At the r²SCAN level, Cu3Ag (P4/nmm) shows a plasma energy of 8.6 eV, a root mean square Fermi speed of 1.15 ×10⁶ m/s, a states of both spins at Fermi level of 0.28 per eV per atom, an electron phonon coupling lambda of 0.16, a transport electron phonon coupling of 0.16 and a phonon energy below which half of the transport coupling lies of 14 meV.

At the PBEsol + SOC level, WSi (P4/nmm) shows a plasma energy of 3.1 eV, a root mean square Fermi speed of 0.54 ×10⁶ m/s, a states of both spins at Fermi level of 0.17 per eV per atom, an electron phonon coupling lambda of 0.15, a transport electron phonon coupling of 0.15 and a phonon energy below which half of the transport coupling lies of 21 meV.

According to r²SCAN, MgPdBi (F-43m) has a plasma energy of 6.0 eV, a root mean square Fermi speed of 0.91 ×10⁶ m/s, a coupling weighted logarithmic mean phonon energy of 11 meV, a coupling weighted root mean square phonon energy of 14 meV, a lambda times mean square phonon energy of 72 meV² and a phonon energy below which half of lambda lies of 11 meV.

At the r²SCAN level, tetragonal YPt2B2C (I4/mmm) shows a plasma energy of 5.3 eV, a root mean square Fermi speed of 0.59 ×10⁶ m/s, a coupling weighted logarithmic mean phonon energy of 19 meV, a coupling weighted root mean square phonon energy of 36 meV, a lambda times mean square phonon energy of 1700 meV² and a phonon energy below which half of lambda lies of 15 meV.

At the PBEsol + SOC level, trigonal BaLa2Te3 (P-3m1) shows a plasma energy (a) of 3.2 eV and a plasma energy (c) of 2.3 eV.

According to r²SCAN, hexagonal Hf5ZnSb3 (P63/mcm) has a plasma energy of 2.7 eV, a root mean square Fermi speed of 0.38 ×10⁶ m/s, a coupling weighted logarithmic mean phonon energy of 12 meV, a coupling weighted root mean square phonon energy of 14 meV, a lambda times mean square phonon energy of 66 meV² and a phonon energy below which half of lambda lies of 12 meV.

According to r²SCAN, Sc4RhPd3 (P4/mmm) has a plasma energy (a) of 5.8 eV and a plasma energy (c) of 5.9 eV.

At the r²SCAN level, MoSi2-type Ti2Zn (I4/mmm) shows a plasma energy of 3.9 eV, a root mean square Fermi speed of 0.32 ×10⁶ m/s, a coupling weighted logarithmic mean phonon energy of 17 meV, a coupling weighted root mean square phonon energy of 22 meV, a lambda times mean square phonon energy of 290 meV² and a phonon energy below which half of lambda lies of 20 meV.

At the r²SCAN level, hexagonal ErPtSn (P-62m) shows a plasma energy of 3.1 eV, a root mean square Fermi speed of 0.51 ×10⁶ m/s, a coupling weighted logarithmic mean phonon energy of 9.3 meV, a coupling weighted root mean square phonon energy of 11 meV, a lambda times mean square phonon energy of 29 meV² and a phonon energy below which half of lambda lies of 9.7 meV.

According to r²SCAN, cubic Lu3SnC (Pm-3m) has a plasma energy of 3.4 eV, a root mean square Fermi speed of 0.48 ×10⁶ m/s, a states of both spins at Fermi level of 0.42 per eV per atom, an electron phonon coupling lambda of 0.28, a transport electron phonon coupling of 0.32 and a phonon energy below which half of the transport coupling lies of 12 meV.

According to r²SCAN, orthorhombic ScPdZn (Cmcm) has a plasma energy of 4.9 eV, a root mean square Fermi speed of 0.55 ×10⁶ m/s, a coupling weighted logarithmic mean phonon energy of 15 meV, a coupling weighted root mean square phonon energy of 18 meV, a lambda times mean square phonon energy of 110 meV² and a phonon energy below which half of lambda lies of 15 meV.

At the r²SCAN level, CaNbO3 (Pnma) shows a plasma energy (a) of 4.2 eV, a plasma energy (b) of 4.0 eV and a plasma energy (c) of 3.9 eV.

According to r²SCAN, tetragonal Sr2ScPd7P3 (I-4m2) has a plasma energy (a) of 3.7 eV and a plasma energy (c) of 1.2 eV.

According to r²SCAN, Ca2LaRh (Cmcm) has a plasma energy of 1.7 eV, a root mean square Fermi speed of 0.30 ×10⁶ m/s, a states of both spins at Fermi level of 0.39 per eV per atom, an electron phonon coupling lambda of 0.14, a transport electron phonon coupling of 0.14 and a phonon energy below which half of the transport coupling lies of 8.5 meV.

According to PBEsol + SOC, tetragonal TaW7 (P4/mmm) has a plasma energy (a) of 6.0 eV and a plasma energy (c) of 6.0 eV.

At the r²SCAN level, orthorhombic W2NiB2 (Immm) shows a plasma energy of 3.5 eV, a root mean square Fermi speed of 0.40 ×10⁶ m/s, a states of both spins at Fermi level of 0.31 per eV per atom, an electron phonon coupling lambda of 0.27, a transport electron phonon coupling of 0.30 and a phonon energy below which half of the transport coupling lies of 21 meV.

At the r²SCAN level, tetragonal Sc2MgGa2 (P4/mbm) shows a plasma energy of 3.5 eV, a root mean square Fermi speed of 0.38 ×10⁶ m/s, a states of both spins at Fermi level of 0.63 per eV per atom, an electron phonon coupling lambda of 0.41, a transport electron phonon coupling of 0.44 and a phonon energy below which half of the transport coupling lies of 18 meV.

According to PBEsol + SOC, tetragonal Mg2Pt (I4/mcm) has a plasma energy (a) of 4.9 eV and a plasma energy (c) of 3.9 eV.

According to r²SCAN, trigonal HfZr2C3 (P-3m1) has a plasma energy of 3.4 eV, a root mean square Fermi speed of 0.67 ×10⁶ m/s, a coupling weighted logarithmic mean phonon energy of 40 meV, a coupling weighted root mean square phonon energy of 50 meV, a lambda times mean square phonon energy of 490 meV² and a phonon energy below which half of lambda lies of 55 meV.

At the r²SCAN level, hexagonal YCuSi (P63/mmc) shows a plasma energy (a) of 3.2 eV and a plasma energy (c) of 2.0 eV.

According to PBEsol + SOC, orthorhombic Sc2Pt (Pnma) has a plasma energy of 1.8 eV, a root mean square Fermi speed of 0.15 ×10⁶ m/s, a states of both spins at Fermi level of 1.15 per eV per atom, an electron phonon coupling lambda of 0.50, a transport electron phonon coupling of 0.50 and a phonon energy below which half of the transport coupling lies of 12 meV.

According to r²SCAN, orthorhombic YCoC2 (Amm2) has a plasma energy (a) of 2.3 eV, a plasma energy (b) of 1.9 eV and a plasma energy (c) of 2.1 eV.

According to r²SCAN, hexagonal LaZnSn (P63/mmc) has a plasma energy of 1.5 eV, a root mean square Fermi speed of 0.40 ×10⁶ m/s, a coupling weighted logarithmic mean phonon energy of 12 meV, a coupling weighted root mean square phonon energy of 14 meV, a lambda times mean square phonon energy of 21 meV² and a phonon energy below which half of lambda lies of 13 meV.

At the PBEsol + SOC level, cubic Ti7TaC8 (Fm-3m) shows a plasma energy of 4.3 eV, a root mean square Fermi speed of 0.61 ×10⁶ m/s, a coupling weighted logarithmic mean phonon energy of 47 meV, a coupling weighted root mean square phonon energy of 58 meV, a lambda times mean square phonon energy of 970 meV² and a phonon energy below which half of lambda lies of 66 meV.

At the GGA-PBEsol level, trigonal MnRh3Ga2 (P-3m1) shows a plasma energy (carriers by spin, majority) of 3.0 eV, a states at Fermi level (carriers by spin, majority) of 0.20 per eV per atom, an electron phonon coupling lambda (carriers by spin, majority) of 0.15, a transport electron phonon coupling (carriers by spin, majority) of 0.15, a plasma energy (carriers by spin, minority) of 2.2 eV and a states at Fermi level (carriers by spin, minority) of 0.09 per eV per atom.

At the r²SCAN level, tetragonal Ba2Nb5O9 (P4/mmm) shows a plasma energy (a) of 3.7 eV and a plasma energy (c) of 1.2 eV.

According to GGA-PBEsol, Ti4GeSi7 (P-1) has a plasma energy of 3.1 eV, a root mean square Fermi speed of 0.44 ×10⁶ m/s, a states of both spins at Fermi level of 0.26 per eV per atom, an electron phonon coupling lambda of 0.20, a transport electron phonon coupling of 0.19 and a phonon energy below which half of the transport coupling lies of 35 meV.

According to r²SCAN, orthorhombic CaRh2B2 (Fddd) has a plasma energy of 2.4 eV, a root mean square Fermi speed of 0.45 ×10⁶ m/s, a coupling weighted logarithmic mean phonon energy of 25 meV, a coupling weighted root mean square phonon energy of 37 meV, a lambda times mean square phonon energy of 310 meV² and a phonon energy below which half of lambda lies of 24 meV.

According to PBEsol + SOC, MnP-type PtGe (Pnma) has a plasma energy (a) of 4.0 eV, a plasma energy (b) of 4.4 eV and a plasma energy (c) of 3.9 eV.

At the GGA-PBEsol level, orthorhombic FeCoB (Fmmm) shows a plasma energy (carriers by spin, majority) of 3.6 eV, a states at Fermi level (carriers by spin, majority) of 0.31 per eV per atom, an electron phonon coupling lambda (carriers by spin, majority) of 0.24, a transport electron phonon coupling (carriers by spin, majority) of 0.24, a plasma energy (carriers by spin, minority) of 2.1 eV and a states at Fermi level (carriers by spin, minority) of 0.39 per eV per atom.

At the r²SCAN level, tetragonal NiCu3 (I4/mmm) shows a plasma energy of 6.2 eV, a root mean square Fermi speed of 0.63 ×10⁶ m/s, a states of both spins at Fermi level of 0.41 per eV per atom, an electron phonon coupling lambda of 0.08, a transport electron phonon coupling of 0.09 and a phonon energy below which half of the transport coupling lies of 21 meV.

At the PBEsol + SOC level, tetragonal Hf2Al (I4/mcm) shows a plasma energy (a) of 3.0 eV and a plasma energy (c) of 4.4 eV.